## In8Te2Se3S3 (Cm), sheet, 2 layers
MS1 results
remark: doubtful
EA: 4.13 eV

## monoclinic ZnTlLiSe₂ (C2/m, no. 12), (010)-oriented surface, 4.1 Å thick film
r2SCAN results
γ_surf: 0.32 J/m²

## tetragonal AlFe₅Si₄ (P4/mmm, no. 123), (110)-oriented surface, 7.8 Å thick film
PBEsol results
work function φ: 5.00 eV

## Al₂IrTi, (100) film, thickness ≈ 8 Å, Pt substituted for the outermost Al
MVS results
work function φ: 4.49 eV

## cubic PtNi₃Rh₄Ge₄ (P4̄3m, no. 215)
PET-OMat-S (machine-learned potential) results
polycrystalline shear wave velocity: 2.354 km/s
Debye temperature derived from elastic moduli: 318.1 K

## tetragonal ordered Mg₀.₂Cd₀.₈O (I4/mmm, no. 139), (110)-oriented surface, 4.6 Å thick film
HISS results
remark: doubtful: this k-mesh is coarse for a metal
EA: 3.55 eV

## hexagonal TlBr (P6₃/mmc, no. 194)
HSE06 results
ΔE_f: -0.95 eV per atom
experiment: TlBr (Pm-3m): formation enthalpy = -173.2 kJ/mol (298.15 K)

## orthorhombic Al₅NiPdCa (Imm2, no. 44), (100)-oriented surface, 9.8 Å thick film
HSE06 results
computed bandgap energy: 0.00 eV

## trigonal Pb₂MgSe₃ (P3̄m1, no. 164), Bi_{Se} (next to 6 Pb), 1-in-12 replacement
r2SCAN results
energy of substitution: 2.54 eV

## tetragonal Ga₂IrRuSr (I4̄m2, no. 119), (100)-oriented surface, 10.6 Å thick film
r2SCAN results
density of electronic states g(E) within roughly 0.2 eV on either side of the Fermi level: 0.649 states/eV per atom

## trigonal PtHf₂S₄Se₂ (P3m1, no. 156), As_{Se} (next to 3 Hf), As doping level: 12.5%
BEEF-vdW results
remark: doubtful: it relaxed to a cell whose proportions differ from the given one's by over 8%
computed highest occupied to lowest unoccupied eigenvalue gap: 0.000 eV

## orthorhombic Pd₅PtSr₄P₆ (Immm, no. 71), Srᵢ[0], periodic cell with 32 atoms
r²SCAN+SOC results
density of electronic states g(E) within roughly 0.4 eV on either side of the Fermi level: 0.317 states/eV per atom

## rhombohedral ZnPdMgSr (R3m, no. 160), V_{Mg}[0], 32-site supercell, all Δμ = 0 relative to the elemental phases
PET-OMAD-S (machine-learned potential) results
ΔE_f: 1.15 eV

## rhombohedral ordered In₀.₈₇₅Al₀.₁₂₅As (R3m, no. 160), V_{As}[0] (site 4 of 8), periodic cell with 48 atoms
r2SCAN results
remark: doubtful: the moment doesn't fit the electron count, so bands are partly filled on this k-mesh
total spin moment per cell: 0.875 μ_B
largest atomic spin magnetic moment: 0.087 μ_B

## rhombohedral VTe₂H (R3m, no. 160), sheet, 2-layer-thick film
TASK results
IP: 4.86 eV

## Mo2VS3Se3 (Cm)
rev-vdW-DF2 results
computed bandgap energy: 0.00 eV